formula & case & theory & remark & log10 of the rate constant in s⁻¹ for passage from the adsorbed state through the TS at 25 °C & log10 of the rate constant in s⁻¹ for passage from the adsorbed state through the TS at 250 °C & log10 of the rate constant in s⁻¹ for passage from the adsorbed state through the TS at 600 °C \\
\hline
α-cristobalite SiO2(101) with 4.9 single silanols per nm² & etch step (*O)SiF3 + HBr(g) → *OH + SiBrF3(g) (HBr breaking the last Si-O back bond; once the site has reacted with 2 HF), 1.63 nm² cell & transition-state theory on rev-vdW-DF2//r2SCAN+rVV10 & r2SCAN+rVV10 missed its lab check on barriers; a higher saddle may lie on the way; the saddle covers only a later part of the step & -9.5 & 0.2 & 5.4 \\